DD-PBE0 on HSE06 geometries predicts that a substitutional silver impurity at the magnesium site in B1 magnesium oxide (charge +2, spin 1/2, about D4h symmetry, nucleus: O with 5 Mg at 2.11 to 2.13 Å and 1 Ag at 2.17 Å, 2.17 Å from the atom with the most spin, mean of 2 alike) has a ¹⁷O isotropic hyperfine coupling constant of -58.5 MHz, an A_dip(¹⁷O) (A∥ = A_iso + 2A_dip) of -42.3 MHz, a ¹⁷O quadrupole coupling constant of -5.51 MHz and a local spin population from Voronoi analysis of 0.249 electrons.
r2SCAN on HSE06 geometries gives Os on Hf's site in monoclinic HfO2 (space group P21/c) (charge -1, spin 1/2, about C1 symmetry, nucleus: O with 3 Hf at 2.12 to 2.26 Å and 1 Os at 2.18 Å, 2.18 Å from the atom with the most spin) (remark: in a test radical the isotropic part was over 25% off the all-electron value) a ¹⁷O isotropic hyperfine coupling constant of -12.1 MHz and an A_dip(¹⁷O) (A∥ = A_iso + 2A_dip) of -3.97 MHz.
r2SCAN on HSE06 geometries gives a complex of a substitutional aluminum impurity at the silicon site and a substitutional titanium impurity at the hafnium site in hafnon (hafnium silicate) (charge 0, spin 1/2, about Cs symmetry, nucleus: O with 1 Si at 1.63 Å, 1 Hf at 2.10 Å and 1 Ti at 2.26 Å, 2.7 Å from the atom with the most spin, mean of 2 alike) (remark: in a test radical the isotropic part was over 25% off the all-electron value) a ¹⁷O isotropic hyperfine coupling constant of -6.01 MHz and an A_dip(¹⁷O) (A∥ = A_iso + 2A_dip) of -6.17 MHz.
DD-PBE0 on HSE06 geometries gives Rh on Al's site in alpha-Al2O3 (space group R-3c) (charge +1, spin 1/2, about C1 symmetry, nucleus: O with 3 Al at 1.89 to 2.05 Å and 1 Rh at 1.98 Å, 1.98 Å from the atom with the most spin, mean of 2 alike) a ¹⁷O isotropic hyperfine coupling constant of -1.86 MHz, an A_dip(¹⁷O) (A∥ = A_iso + 2A_dip) of -4.88 MHz, a ¹⁷O quadrupole coupling constant of -4.35 MHz and a local spin population from Voronoi analysis of 0.018 electrons.
PBEsol on HSE06 geometries predicts that a substitutional titanium impurity at the zirconium site in monoclinic zirconium dioxide (space group P21/c) (charge -1, spin 1/2, about C1 symmetry, nucleus: O with 2 Zr at 2.04 to 2.06 Å and 1 Ti at 2.06 Å, 2.06 Å from the atom with the most spin) has a ¹⁷O isotropic hyperfine coupling constant of 2.42 MHz, an A_dip(¹⁷O) (A∥ = A_iso + 2A_dip) of -1.02 MHz, a ¹⁷O quadrupole coupling constant of -0.69 MHz and a local spin population from Voronoi analysis of 0.000 electrons.
DD-PBE0 on HSE06 geometries gives a complex of a substitutional calcium impurity at the gallium site and a substitutional germanium impurity at the gallium site in β-gallium(III) oxide (space group C2/m) (charge +1, spin 1/2, on the Ga site with 4 O at a mean 1.84 Å and the Ga site with 6 O at a mean 2.00 Å, about C1 symmetry, nucleus: O with 3 Ga at 1.84 to 1.96 Å, 2.81 Å from the atom with the most spin) a ¹⁷O isotropic hyperfine coupling constant of -11.6 MHz, an A_dip(¹⁷O) (A∥ = A_iso + 2A_dip) of -8.96 MHz, a ¹⁷O quadrupole coupling constant of 4.40 MHz and a local spin population from Voronoi analysis of 0.049 electrons.
HSE06 hybrid DFT gives Ag on Ge's site in rutile GeO2 (space group P42/mnm) (charge -1, spin 1, about D2h symmetry, nucleus: O with 2 Ge at 1.82 Å and 1 Ag at 2.04 Å, 2.04 Å from the atom with the most spin, mean of 2 alike) a ¹⁷O isotropic hyperfine coupling constant of -57.9 MHz, an A_dip(¹⁷O) (A∥ = A_iso + 2A_dip) of -11.7 MHz, a ¹⁷O quadrupole coupling constant of 8.23 MHz, a η_EFG of 0.16, a local spin population from Voronoi analysis of 0.133 electrons and a N_s↑ − N_s↓ in the atom's PAW sphere of 0.014 electrons.
PBEsol on HSE06 geometries gives a complex of a substitutional tin impurity at the silicon site and a substitutional zirconium impurity at the silicon site in low quartz (silica) (charge +1, spin 1/2, about C1 symmetry, nucleus: O with 1 Si at 1.62 Å and 1 Zr at 1.93 Å, 2.57 Å from the atom with the most spin) a ¹⁷O isotropic hyperfine coupling constant of -12.2 MHz, an A_dip(¹⁷O) (A∥ = A_iso + 2A_dip) of -13.5 MHz, a ¹⁷O quadrupole coupling constant of -2.22 MHz and a local spin population from Voronoi analysis of 0.084 electrons.
HSE06 hybrid DFT predicts that a complex of a substitutional fluorine impurity at the oxygen site and a substitutional titanium impurity at the hafnium site in ordered Hf0.5Zr0.5O2 (space group Pc) (polar orthorhombic phase, Hf and Zr in alternate (001) planes, charge 0, spin 1/2, on the O site with 2 Hf and 1 Zr at a mean 2.11 Å, about C1 symmetry, nucleus: O with 1 Ti at 2.10 Å, 2 Zr at 2.12 to 2.25 Å and 1 Hf at 2.21 Å, 2.1 Å from the atom with the most spin) has a ¹⁷O isotropic hyperfine coupling constant of 2.71 MHz, an A_dip(¹⁷O) (A∥ = A_iso + 2A_dip) of -2.19 MHz, a ¹⁷O quadrupole coupling constant of -0.85 MHz, a η_EFG of 0.42, a local spin population from Voronoi analysis of 0.017 electrons and a spin-up minus spin-down p occupation in the atom's PAW sphere of 0.002 electrons.
r2SCAN on HSE06 geometries gives a substitutional aluminum impurity at the yttrium site in cubic yttria (space group Ia-3) (charge +1, spin 1/2, on the Y site with 6 O at a mean 2.28 Å, about C1 symmetry, nucleus: O with 3 Y at 2.23 to 2.34 Å, with the most spin) (remark: in a test radical the isotropic part was over 25% off the all-electron value) a ¹⁷O isotropic hyperfine coupling constant of -82.0 MHz and an A_dip(¹⁷O) (A∥ = A_iso + 2A_dip) of -106 MHz.